Calculated properties

## InGaZnO4 in the amorphous state, O atom (neighbours Ga at 1.90 Å (which has 5 O), Zn at 2.01 Å (5 O), In at 2.12 Å (6 O), Zn at 2.44 Å (4 O), In at 2.64 Å (6 O); 2.62 Å from the defect) at interstitial H (charge -1; as H on metal; nearest metals Zn at 1.6 Å, In at 2.1 Å, Zn at 2.8 Å, In at 3.0 Å and Ga at 3.3 Å)
LAK ΔSCF on r2SCAN geometries results
remark: not checked against measurements; a learned potential made the glass; usually not the lowest form at this charge; without the cell's charged background, about 0.2 eV higher per unit of positive charge
O 1s BE shift vs. mean O BE of the defect-free film: -0.57 eV